Computed values

Within r2SCAN+rVV10 shifted to the HSE06 gap, C15H16O5 in P-1 is found to have a refractive index at long wavelengths of 1.73, an electronic permittivity of 2.99, a refractive index at 589 nm of 1.78, a birefringence at long wavelengths of 0.279, a birefringence at 589 nm of 0.351 and a Abbe number of 15.